Calculations on a Zn atom (bonded to 4 O; 3.27 Å from the defect) at an O vacancy holding one H (charge -1; as H on metal; the missing O was bonded to 1 In, 1 Ga and 1 Zn; nearest metals Ga at 1.5 Å, Zn at 1.7 Å, In at 2.3 Å, Zn at 3.0 Å and Zn at 3.3 Å) in a-InGaZnO4 (low density, 5.24 g/cc) with HSE06 on r2SCAN geometries (remark: such values missed their lab check; a learned potential made the glass; it may ionize in a larger cell; metals trap two of the electrons, and in HSE06 such forms are almost never as stable as charge +1) yield a quadrupole coupling C_Q of ⁶⁷Zn of 20.3 MHz.
With HSE06 on r2SCAN geometries, we obtain for a Zn atom (bonded to 5 O at 1.98 to 2.29 Å) in amorphous gallium zinc oxide with an atomic Ga:Zn ratio of 1:5 (defect-free, quenched sample 6) (remark: such values missed their lab check; a learned potential made the glass) a quadrupole coupling C_Q of ⁶⁷Zn of 16.0 MHz.